First-principles data

At the r2SCAN+rVV10 level, Ba3Sn2As4 (C2/c, monoclinic) shows an electrons per atom (filled shells, Ba 5p) of 6.0, a band centre from the valence band top (filled shells, Ba 5p) of -13.17 eV, an electrons per atom (filled shells, Sn 5s) of 1.3, a band centre from the valence band top (filled shells, Sn 5s) of -7.60 eV, an electrons per atom (filled shells, Sn 5p) of 2.4 and an electrons per atom (filled shells, As 4s) of 1.7. At the r2SCAN+U level, RbFeF4 (P4/mbm, tetragonal) shows a net magnetic moment of 0.00 μB per atom.